solid Y(C17H29)2(BH4) (C17H29 has SMILES CC(C)(C)c1cc(C(C)(C)C)[c-](C(C)(C)C)c1) (molecular crystal, space group C2/c, 2 formula units per primitive cell, hypothetical packing copied from the Tm analogue) was studied in PBE0-D4//rev-vdW-DF2 (remark: the same calculation in rev-vdW-DF2 missed its lab check on differences between like compounds), where its static sublimation energy (no vibrations) equals 129.4 kJ/mol, its sublimation enthalpy at 298 K (estimated as the static energy minus 2RT) equals 124.4 kJ/mol and its D4 dispersion part of the static sublimation energy equals 158.8 kJ/mol.
solid Ta(hmds)(CH2tBu)2(C3H9NSi) (CH2tBu has SMILES CC(C)(C)[CH2-], C3H9NSi has SMILES C[Si](C)(C)[N-2]) (molecular crystal, space group P-1, 4 formula units per primitive cell) was studied in r2SCAN-D4//rev-vdW-DF2 (remark: the same calculation in rev-vdW-DF2 missed its lab check on differences between like compounds), where its static sublimation energy (no vibrations) equals 113.0 kJ/mol, its sublimation enthalpy at 298 K (estimated as the static energy minus 2RT) equals 108.1 kJ/mol and its D4 dispersion part of the static sublimation energy equals 86.5 kJ/mol.
solid Fe(C5H4Br)2 (C5H4Br has SMILES Brc1ccc[cH-]1) (molecular crystal, space group P21, 2 formula units per primitive cell) was studied in rev-vdW-DF2 (remark: this method missed its lab check on differences between like compounds; this functional's sublimation energies depend on the pseudopotentials), where its static sublimation energy (no vibrations) equals 100.1 kJ/mol, its sublimation enthalpy at 298 K equals 95.7 kJ/mol, its energy to separate the crystal into unrelaxed molecules equals 104.5 kJ/mol and its energy change of a free molecule on relaxing from its shape in the crystal equals -4.3 kJ/mol.
solid Al2Cu2(OiPr)10 (molecular crystal, space group P21/c, 2 formula units per primitive cell, an ordered model of a disordered crystal) was studied in rev-vdW-DF2 (remark: this method missed its lab check on differences between like compounds; this functional's sublimation energies depend on the pseudopotentials), where its static sublimation energy (no vibrations) equals 196.4 kJ/mol, its sublimation enthalpy at 298 K (estimated as the static energy minus 2RT) equals 191.5 kJ/mol, its energy to separate the crystal into unrelaxed molecules equals 213.8 kJ/mol and its energy change of a free molecule on relaxing from its shape in the crystal equals -17.4 kJ/mol.
solid Nd(ptac)3(bipy) (molecular crystal, space group P-1, 2 formula units per primitive cell) was studied in r2SCAN-D4//rev-vdW-DF2 (remark: the same calculation in rev-vdW-DF2 missed its lab check on differences between like compounds), where its static sublimation energy (no vibrations) equals 196.6 kJ/mol, its sublimation enthalpy at 298 K (estimated as the static energy minus 2RT) equals 191.6 kJ/mol and its D4 dispersion part of the static sublimation energy equals 117.3 kJ/mol.
Within rev-vdW-DF2, solid C2F6Te2 (SMILES FC(F)(F)[Te][Te]C(F)(F)F) (molecular crystal, space group P21/c, 4 formula units per primitive cell) (remark: this method missed its lab check on differences between like compounds; this functional's sublimation energies depend on the pseudopotentials) is found to have a static sublimation energy (no vibrations) of 69.4 kJ/mol, a sublimation enthalpy at 298 K of 64.9 kJ/mol, an energy to separate the crystal into unrelaxed molecules of 72.0 kJ/mol and an energy change of a free molecule on relaxing from its shape in the crystal of -2.6 kJ/mol.
Within r2SCAN+rVV10//rev-vdW-DF2, the sublimation Ga2(C6H15OSi)4H2(s) → Ga2(C6H15OSi)4H2(g) (C6H15OSi has SMILES CC(C)(C)[Si](C)(C)[O-]) (molecular crystal, space group Pbcn, 4 formula units per primitive cell, hypothetical packing copied from the Al analogue) (remark: the same calculation in rev-vdW-DF2 missed its lab check on differences between like compounds) is found to have a static sublimation energy (no vibrations) of 157.9 kJ/mol and a sublimation enthalpy at 298 K (estimated as the static energy minus 2RT) of 153.0 kJ/mol.
Within PBE0-D4//rev-vdW-DF2, solid La(C12H19N2)3 (C12H19N2 has SMILES CC(C)N=C(C#CC1CC1)[N-]C(C)C) (molecular crystal, space group P-1, 2 formula units per primitive cell, hypothetical packing copied from the Ho analogue, an ordered model of a disordered crystal) (remark: the same calculation in rev-vdW-DF2 missed its lab check on differences between like compounds) is found to have a static sublimation energy (no vibrations) of 168.9 kJ/mol, a sublimation enthalpy at 298 K (estimated as the static energy minus 2RT) of 163.9 kJ/mol and a D4 dispersion part of the static sublimation energy of 196.4 kJ/mol.
Within r2SCAN+rVV10//rev-vdW-DF2, solid Fe(C8H9O2)2 (C8H9O2 has SMILES CCOC([O-])=C1C=CC=C1) (molecular crystal, space group P21/c, 4 formula units per primitive cell) (remark: the same calculation in rev-vdW-DF2 missed its lab check on differences between like compounds) is found to have a static sublimation energy (no vibrations) of 134.1 kJ/mol and a sublimation enthalpy at 298 K (estimated as the static energy minus 2RT) of 129.1 kJ/mol.
Within r2SCAN-D4//rev-vdW-DF2, solid Zr(C5Me5)2H2 (molecular crystal, space group P21212, 8 formula units per primitive cell) (remark: the same calculation in rev-vdW-DF2 missed its lab check on differences between like compounds) is found to have a static sublimation energy (no vibrations) of 106.3 kJ/mol, a sublimation enthalpy at 298 K (estimated as the static energy minus 2RT) of 101.3 kJ/mol and a D4 dispersion part of the static sublimation energy of 71.6 kJ/mol.
solid Yb(hmds)2(tmeda) (molecular crystal, space group C2/c, 2 formula units per primitive cell) was studied in rev-vdW-DF2 (remark: this method missed its lab check on differences between like compounds; this functional's sublimation energies depend on the pseudopotentials), where its static sublimation energy (no vibrations) equals 160.0 kJ/mol, its sublimation enthalpy at 298 K (estimated as the static energy minus 2RT) equals 155.1 kJ/mol, its energy to separate the crystal into unrelaxed molecules equals 168.3 kJ/mol and its energy change of a free molecule on relaxing from its shape in the crystal equals -8.3 kJ/mol.
solid Co(C15H23Si2)2 (C15H23Si2 has SMILES C[Si](C)(C)c1cc([Si](C)(C)C)[c-]2ccccc12) (molecular crystal, space group P21/c, 4 formula units per primitive cell) was studied in PBE0-D4//rev-vdW-DF2 (remark: the same calculation in rev-vdW-DF2 missed its lab check on differences between like compounds), where its static sublimation energy (no vibrations) equals 140.7 kJ/mol, its sublimation enthalpy at 298 K (estimated as the static energy minus 2RT) equals 135.8 kJ/mol and its D4 dispersion part of the static sublimation energy equals 167.2 kJ/mol.